Formula; Symmetry; System; Theory; Minimum direct gap from r²SCAN-based G₀W₀ [eV]; Difference between the direct and fundamental band gaps (G0W0 from r2SCAN) [eV]
BaPbV2O7; No. 14; start: r²SCAN; G0W0@r²SCAN; 5.09; 0.01